Simulation summary

At the RPBE ΔSCF on r2SCAN+rVV10 geometries level, a surface Co atom (bonded to H and 9 Co; level with the adsorbate-free surface's top heavy atom; one of 2 alike) beside the adsorbed product of the step AlHMe2 → AlMe2* + H* on clean Co(0001) surface (adsorbed at a surface density of 1.19 × 10¹⁴ per cm²) (remark: its lab check passed, but had no case like this; its calibration, in a metal, may not carry over; the product may have lower forms; about the mean of a spin-split line) shows a Co 2p3/2 BE (vs. EF, one-point calibration to experiment) of 778.16 eV.